Calculated properties

compound & system & theory & remark & free-surface segregation energy from a substitutional site in bulk Cu (negative if bound) (solute at its most stable site on either fracture surface) [eV] \\
\hline
germanium at the Σ5 (210)[001] symmetric tilt grain boundary in fcc copper & one impurity atom per 0.86 nm² & r2SCAN meta-GGA & not checked against measurements & -1.00 \\